reaction TiCpCl3* → Ti(cyclo[CCHCHCHCH])Cl3* + H* on Al-terminated γ-TiAl(110) precovered with 7.3 Cl per nm², slab area 1.37 × 10⁻¹⁴ cm² per cell by rev-vdW-DF2 (remark: the surface itself rearranges; counts from the reactant's rearranged layer; the top may be too high, as its layer is in a higher form than the reactant's; the search may have missed a lower arrangement of the layer; may include a further rebuilding of the surface; the layer is metastable) → C-H bond length in the transition state (breaking bond) 1.41 Å, absolute value of the transition-state imaginary frequency, frozen slab 1110 cm-1, q_Bader(ads) at the TS -1.49 e, zero-point energy correction to the forward activation energy -0.20 eV
H transfer from adsorbed CH2CHCH to the Si/Ti-terminated C54-TiSi2(131) surface (unit cell with a < b < c) to give CHCHCH* and H* by rev-vdW-DF2 → C-H bond length in the transition state (breaking bond) 1.44 Å, absolute value of the transition-state imaginary frequency, frozen slab 646 cm-1, q_Bader(ads) at the TS -1.90 e, zero-point energy correction to the forward activation energy -0.14 eV
Co(CH2CHCH2)(CO)3(a) → Co(CH2CHCH)(CO)3(a) + H(a) on the Co(0001) facet by rev-vdW-DF2 (remark: it probably has a faster way to split) → C-H bond length in the transition state (breaking bond) 1.67 Å, absolute value of the transition-state imaginary frequency, frozen slab 787 cm-1, q_Bader(ads) at the TS -1.34 e, zero-point energy correction to the forward activation energy -0.16 eV
the reaction CH3OH* → CH2OH* + H* on Rh(111) precovered with 1.9 (EtCp) per nm², 1.57 nm² cell by rev-vdW-DF2 → C-H bond length in the transition state (breaking bond) 1.52 Å, absolute value of the transition-state imaginary frequency, frozen slab 901 cm-1, q_Bader(ads) at the TS -0.07 e, zero-point energy correction to the forward activation energy -0.14 eV
CH3CH(CH3)OH(ads) → CH3C(CH3)OH(ads) + H(ads) on chd-precovered (1.9 nm⁻²) Ru(0001), 1.59 nm² cell, chd: 1,3-cyclohexadiene by rev-vdW-DF2 → C-H bond length in the transition state (breaking bond) 1.48 Å, absolute value of the transition-state imaginary frequency, frozen slab 847 cm-1, q_Bader(ads) at the TS -0.15 e, zero-point energy correction to the forward activation energy -0.18 eV
CH3CH2CH2CH2* → CH3CH2CH2CH* + H* on Al/Cu-terminated θ-CuAl2(101) by rev-vdW-DF2 → C-H bond length in the transition state (breaking bond) 1.92 Å, absolute value of the transition-state imaginary frequency, frozen slab 863 cm-1, q_Bader(ads) at the TS -1.01 e, zero-point energy correction to the forward activation energy -0.16 eV
the reaction MeCpH* → (MeCp)* + H* on Si-terminated ZrSi2(021) (axes c < a < b), MeCpH: 1-methylcyclopentadiene by rev-vdW-DF2 → C-H bond length in the transition state (breaking bond) 1.46 Å, absolute value of the transition-state imaginary frequency, frozen slab 997 cm-1, q_Bader(ads) at the TS -0.77 e, zero-point energy correction to the forward activation energy -0.18 eV
CHCHCHCC(a) → CCHCHCC(a) + H(a) on the Ir(100) facet by rev-vdW-DF2 → C-H bond length in the transition state (breaking bond) 1.56 Å, absolute value of the transition-state imaginary frequency, frozen slab 985 cm-1, q_Bader(ads) at the TS -0.66 e, zero-point energy correction to the forward activation energy -0.23 eV